Computed values

Mo2GaC MAX phase by DFT (r2SCAN) → 300 K lattice-scattering resistivity in the basal plane 25.11 μΩ-cm, 300 K lattice-scattering resistivity along c 73.91 μΩ-cm, EPC constant λ 0.872, electron mean free path at 300 K 3.188 nm
scandium indium aluminum nitride ScInAl2N4 in P-4m2 by DFT (PBEsol) → formation energy per atom -1.10 eV atom⁻¹
Lu-Ag-Al compound Lu3Ag2Al in P-3m1, in the unit cell of Y3Ag2Al by GAM → theoretical E_g 0.00 eV
Tl2HSeBr in P21/m, +1.2% (001) biaxial strain by DFT (r2SCAN) → strain energy per atom 0.465 meV/atom, mean in-plane stress σ_∥ (positive = tensile) 0.211 GPa
BaLaPt2Bi2 in P-3m1 by hybrid DFT (HSE06) → volume 29.1 A^3/atom
RuPt in P-3m1 by r2SCAN+rVV10 → theoretical E_g 0.00 eV
MgCN2 in R-3m, -2% biaxial strain in the (0001) plane by MACE-MPA-0 (machine-learned potential) → strain energy per atom 6.573 meV/atom, mean in-plane stress σ_∥ (positive = tensile) -4.636 GPa
HfAgCu4 in F-43m by DFT (LDA) → density of states within about 0.2 eV of the Fermi energy 0.531 states/eV per atom
molybdenum titanium silicide Mo2TiSi3 in Amm2, +1.5% [010] uniaxial strain by hybrid DFT (HSE06) → theoretical E_g 0.00 eV
tantalum cobalt germanide TaCoGe in P4/nmm by r2SCAN+rVV10 → theoretical E_g 0.00 eV
Sn-Cu-In compound Sn2CuIn in P4/mmm by HSE03 → volume 23.2 A^3/atom
CdHgZn2Te4 in P3m1 by PET-OMAD-S+D3(BJ) (machine-learned potential) → lowest zone-centre optic mode frequency (negative when imaginary) 18.21 cm-1
MgAs4O8 in P-1 by PBEsol+D3(BJ) (remark: doubtful) → m_h* (harmonic average over directions) 1.538 m_e
Ga4PAs3 in P-4m2 by DFT (PBEsol) (remark: without LO-TO splitting) → highest phonon wavenumber at q = 0 (without LO–TO splitting) 348 cm-1
AsSbOS2 in P4/nmm by r2SCAN+rVV10 (remark: doubtful: it includes the strain energy of another functional's geometry) → formation energy per atom -0.40 eV atom⁻¹
CsRbCd2P2 in P4mm, +1.6% biaxial strain in the (001) plane by DFT (PBEsol) → lowest zone-centre optic mode frequency (negative when imaginary) 61.35 cm-1